DFT results

GGA-PBEsol gives a neutral missing Si atom (next to 2 Mo, 5 Si and 3 Ta) in TaMo2Si6 (#21) (36-site supercell, all Δμ = 0 relative to the elemental phases) a formation energy of 2.25 eV.